Simulation summary

surface reaction cyclo[C(CO)CHCHCHCH](ads) → cyclo[C(C)CHCHCHCH](ads) + O(ads) on Rh(211); rev-vdW-DF2 (remark: this method missed its lab check); activation energy (E_a) relative to the adsorbed reactant state: 0.88 eV; transition-state energy referenced to the vapour-phase reactant: -2.91 eV
amorphous indium gallium zinc oxide with an atomic ratio of In:Ga:Zn = 1:3:2, O atom (bonded to 1 In and 2 Ga at 1.82 to 2.14 Å) (the lower in coupling of 2 such), melt-quench model no. 4, without defects; LAK on r2SCAN geometries (remark: such values missed their lab check; a learned potential made the glass; the sign means little, as η is near 1); ¹⁷O quadrupole coupling constant (C_Q): -3.71 MHz
tetragonal BaTiO₃(001) thin film (space group P4mm) with platinum (001) top and bottom electrodes shorted together, 25 cation planes thick, ending in TiO2, fcc Pt strained to fit the film, abrupt single-domain model, planes counted from the interface that the polarization points away from; r2SCAN+rVV10 (remark: not checked against measurements); DOS at the Fermi level in cation layer 7: 8.1e-05 per eV per cation; DOS at the Fermi level in cation layer 8: 1.4e-06 per eV per cation; DOS at the Fermi level in cation layer 9: 8.7e-05 per eV per cation; DOS at the Fermi level in cation layer 10: 3.6e-06 per eV per cation; DOS at the Fermi level in cation layer 11: 0.00043 per eV per cation; DOS at the Fermi level in cation layer 12: 1.7e-05 per eV per cation
the gas-phase ligand exchange TaCl5 + SiH3N(CH3)2 → Ta(N(CH3)2)Cl4 + SiH3Cl; ωB97X-D3(BJ); reacting Ta-Cl bond length in reactant 1: 2.27 Å; MBO of the reacting Ta–Cl bond in reactant 1: 1.22; Ta Hirshfeld charge (first reactant): 0.61 e; separation between the Si and N atoms of the second reactant's reacting bond: 1.72 Å; second-reactant Mayer bond order for the Si–N bond that undergoes reaction: 1.11; Hirshfeld atomic charge q(Si) in the second reactant: 0.34 e
antipolar o-ZrO₂ (Pbca) with Ce substituted at 6.25% of the cation sites, coherent with the (001) plane of the polar phase at -1% biaxial strain, in its own most stable orientation, one SQS supercell (Zr₃₀Ce₂O₆₄); DFT (LDA) (remark: not checked against measurements); minimum pseudocubic lattice parameter: 4.993 Å; intermediate pseudocubic lattice parameter: 5.086 Å; longest cell edge in the pseudocubic setting: 5.177 Å
clean ruthenium (0001) surface, trihydrido(trimethylamine)aluminium adsorbed on a full inhibitor layer of aniline (bound by aniline → C6H6N* + ½ H2; 1.9 per nm²), less one molecule per cell,, simulation cell cross-section 1.57 nm²; transition-state theory on rev-vdW-DF2//r2SCAN+rVV10 (remark: not checked against measurements; with estimated vibrations); Arrhenius activation energy for molecular desorption (250 °C): 3.70 eV; common logarithm of k_des in s⁻¹ for the molecularly adsorbed species leaving intact at 150 °C: -27.1; common logarithm of k_des in s⁻¹ for the molecularly adsorbed species leaving intact at 250 °C: -18.7; common logarithm of k_des in s⁻¹ for the molecularly adsorbed species leaving intact at 350 °C: -13.0
CO* → C* + O* on Co/Si-terminated CoSi₂(110); harmonic transition-state theory on RPBE//rev-vdW-DF2 (remark: a much lower path may exist); log10 k_fwd (s⁻¹) at 200 °C: -13.0; log10 k_fwd (s⁻¹) at 300 °C: -8.7; log10 k_fwd (s⁻¹) at 400 °C: -5.6; log10 of the reverse rate constant in s⁻¹ at 300 °C, per site at unit coverages: -6.1; base-10 logarithm of the reactive sticking coefficient at 300 °C: -12.8
amorphous SiO₂ film surface with an areal OH density of 4.1/nm², reaction [C4H10O2Si]H* + RuO4 → [C4H10O2Si]ORuO2(OH)* at a full inhibitor layer of butyltrihydroxysilane (bound by Si(nBu)(OH)3 + H* → SiC4H11O2* + H2O; 2.8 per nm²), less one molecule per cell,, 1.45 nm² surface unit cell, gas-phase pressure of 10 Pa; transition-state theory on r2SCAN+rVV10 (remark: not checked against measurements; an unconfirmed saddle; one patch of a glass that a learned potential made; the slab has a lower form; with estimated vibrations); log10(r_net / s⁻¹) per site at 150 °C, competing reactions neglected: -4.8; log10(r_net / s⁻¹) per site at 250 °C, competing reactions neglected: -3.9; log10(r_net / s⁻¹) per site at 350 °C, competing reactions neglected: -3.2
zinc-blende GeSi (F-43m), Br on Ge's site, ordered model, charge +1; DFT-HSE06 (remark: rough, as its electronic state depends on the k-points; rough, as an atom is too loosely held to be harmonic); minimum principal value of the onsite force-constant tensor Φ_ii of the bromine atom: 1.3 eV/Å²; Br self-force constant in the principal direction of intermediate stiffness: 1.3 eV/Å²; Br self-force constant along the stiffest principal axis: 1.8 eV/Å²
monoclinic hafnium dioxide (P2₁/c, #14), hafnium-site lithium, lowest-energy configuration for each charge state; DFT-HSE06 (remark: not checked against measurements); formation energy change ΔE_form at the VBM for defect charge -3 and a -1.5% hydrostatic change in cell volume: 130 meV; formation energy change ΔE_form at the VBM for defect charge -3 and a +1.5% hydrostatic change in cell volume: -98 meV; change in defect formation energy at -2% biaxial strain in the (001) plane for charge state -3, with the Fermi level at the VBM: 369 meV; change in defect formation energy at +2% biaxial strain in the (001) plane for charge state -3, with the Fermi level at the VBM: -331 meV; strain-induced shift in formation energy for charge state q = -3 with E_F at the valence band maximum, uniaxial stress along [100], ε = -1%: 144 meV; strain-induced shift in formation energy for charge state q = -3 with E_F at the valence band maximum, uniaxial stress along [100], ε = +1%: -147 meV
an O vacancy holding two H in amorphous In-Zn oxide (In:Zn = 1:1); HISS (remark: a learned potential made the glass; not checked against measurements); SD over sites of the lowest one-hop barrier, H moving among the metal atoms, q = 0: 0.22 eV
amorphous InGaZnO4 (cooled at 270 K/ps), O atom (neighbours In at 2.05 Å (which has 5 O), In at 2.08 Å (5 O), Zn at 2.14 Å (5 O)), defect-free, quenched sample 4; r2SCAN ΔSCF (remark: not checked against measurements; a learned potential made the glass); XPS chemical shift ΔE_b of the O 1s level relative to its mean in the defect-free film: -0.77 eV
bcc-Mo bicrystal, asymmetric Σ23 (5 1̄4 3)/(5̄ 1̄3 6), 40.5°, with C interstitial at the boundary, ML-potential energy ranking 8 of 82 (1 = lowest energy), solute loading 0.66 atoms per nm²; LAK + Landauer transport (remark: the same calculation in r2SCAN missed its lab check on pure metals' clean boundaries); Δγ_GB (specific resistance change from the clean GB): 0.081 fΩ m²; area-normalized resistance: 1.06 fΩ m²; electron reflection coefficient R (mean), (5 1̄4 3) side incidence: 55.7 %; electron reflection coefficient R (mean), (5̄ 1̄3 6) side incidence: 54.9 %; specific Landauer conductance (per unit area): 0.5238 ×10¹⁵ S/m²
rhodium silicide (P2₁3, #198), suspended (111)-oriented film, 0.81 nm in thickness,, asymmetric slab of 12 atomic layers, Rh-terminated top surface cut 0.81 Å above the next Si layer, T = 300 K, transport along [12̄1]; PBEsol + non-self-consistent spin-orbit coupling on rescaled r2SCAN geometries (remark: not checked against measurements; very sensitive to the Fermi level); G_ball/W: 2.63 G₀/nm; area-normalized ballistic conductance: 0.252 ×10¹⁵ S/m²; ratio of ballistic conductance per cross-sectional area to that of the bulk: 2.54; σ/σ_bulk (same constant τ): 1.27
gas-phase reaction ZnMe(NSi2H6) → ZnMe + NSi2H6, NSi2H6: disilylamido; a collision-limit estimate on CCSD(T)//PBE0-D3(BJ) (remark: not checked against measurements); log10(k∞,max/s⁻¹) at 200 °C: -27.7; log10(k∞,max/s⁻¹) at 300 °C: -19.6; log10(k∞,max/s⁻¹) at 400 °C: -13.9
pair of neutral Br and Nb atoms in vacuum, energies in the center-of-mass system, collision at zero impact parameter, lowest state found; scalar-relativistic r2SCAN (remark: not checked against measurements); internuclear separation at closest approach for E = 1000 eV: 0.630 Å; internuclear separation at closest approach for E = 3000 eV: 0.4529 Å
reaction Ti(N(CH3)2)2* → Ti(CH3NCH2)(N(CH3)2)* + H* on N/Ti-terminated TiN(100); harmonic transition-state theory on r2SCAN+rVV10//rev-vdW-DF2 (remark: the same calculation in rev-vdW-DF2 missed its lab check on barriers; the barrier may be too low, as DFT didn't follow the whole path); log10 k_fwd (s⁻¹) at 200 °C: 9.2; log10 k_fwd (s⁻¹) at 300 °C: 9.8; log10 k_fwd (s⁻¹) at 400 °C: 10.2; log10 of the reverse rate constant in s⁻¹ at 300 °C, per site at unit coverages: 12.6
Si(GeH₃)₂(OH)-GeH₃ + H₂O₂ reaction in water (Si–Ge bond oxidation, cluster model of SiGe), stepwise oxidation mechanism, 3 additional explicit waters, etchant concentration 1 mol/L; ωB97M-V/SMD//B3LYP-D4 (remark: this method missed its lab check; the change with temperature is unreliable; ωB97M-V's barriers for Ge and SiGe are far above those from measured etch rates); ΔG‡(80 °C, largest rise from reactants or any earlier minimum): 101.7 kJ/mol; decadic logarithm of the Eyring–Polanyi rate per bond in s⁻¹ at 80 °C with etchant at 1 mol dm⁻³: -2.2
amorphous Ta₂O₅ film surface with an areal OH density of 4.7/nm², reaction O-H* + Hf(NMe2)4 → O-Hf(NMe2)3* + HNMe2 (Hf(NMe2)4 = tetrakis(dimethylamido)hafnium) at a full inhibitor layer of ethanol (bound by EtOH + OH* → C2H5O* + H2O; 4.7 per nm²), less one molecule per cell,, simulation cell cross-section 1.27 nm²; optB88-vdW//r2SCAN+rVV10 (remark: not checked against measurements; one patch of a glass that a learned potential made; the slab has a lower form); reaction energy to the adsorbed products, relative to the separated reactants: -2.23 eV; overall energy change of reaction from isolated reactants to isolated products: -1.94 eV
dissociation of adsorbed AlI₃ into adsorbed AlI₂ and I on the Al/Rh-terminated RhAl(110) surface; harmonic transition-state theory on RPBE//rev-vdW-DF2 (remark: a pose with a barely broken bond is lower; it probably has a faster way to split; no saddle, as the path falls straight to the products); log10 of the reverse rate constant in s⁻¹ at 300 °C, per site at unit coverages: 8.6
wurtzite-phase Al₀.₆₇Sc₀.₃₃N(0001) layer between two aluminum (111) contacts held at the same potential, 8 cation planes thick, ordered alloy with zigzag chains of the rarer cation, fcc Al strained to fit the film, abrupt single-domain model, with 1/3 N added for each outermost cation at its top interface, polarized toward the top interface, planes counted from the interface that the polarization points away from; r2SCAN+rVV10 (remark: not checked against measurements; an electrode reconstructed); polar cation–anion offset (out of plane, cation plane no. 1): 0.49 Å; polar cation–anion offset (out of plane, cation plane no. 2): 0.51 Å; polar cation–anion offset (out of plane, cation plane no. 3): 0.51 Å; polar cation–anion offset (out of plane, cation plane no. 4): 0.51 Å; polar cation–anion offset (out of plane, cation plane no. 5): 0.50 Å; polar cation–anion offset (out of plane, cation plane no. 6): 0.50 Å
the gas-phase reaction AlMe2Cl(OMe2) → AlMe2Cl + Me2O; a collision-limit estimate on ωB97M-V//PBE0-D3(BJ) (remark: not checked against measurements); log10(k∞,max/s⁻¹) at 200 °C: 7.5; log10(k∞,max/s⁻¹) at 300 °C: 9.4; log10(k∞,max/s⁻¹) at 400 °C: 10.7
Al(NMe2)3 adsorbed on Si(100)-(2×1), with one H on each dimer atom, coverage 0.85 per nm², reacted: AlC6H19N3 (with H from the surface, on Si); rev-vdW-DF2//r2SCAN+rVV10 (remark: not checked against measurements; counts from the monomer, though the vapour can be largely dimers; other products may be lower); reactive adsorption energy from the gas (negative if exothermic): -1.37 eV
aqueous Ge–N bond cleavage by HF and H₃O⁺ in the Ge(OH)₃-NH₂ cluster model of an oxidized germanium nitride surface, 3 extra explicit H2O, [preassociated etchant] = 1 M, associative mechanism; ωB97M-V/SMD//B3LYP-D4 (remark: this method missed its lab check); ΔG of the reactant complex vs. separated reactants (25 °C): -13.2 kJ/mol; ΔG_IM relative to the sum of the isolated reactants (adduct intermediate, T = 25 °C): -58.7 kJ/mol; ΔG‡(TS2) with respect to the separated reactants for Ge–N bond scission at 25 °C: -5.1 kJ/mol; product-complex free energy at 25 °C, referenced to the free reactants: -71.1 kJ/mol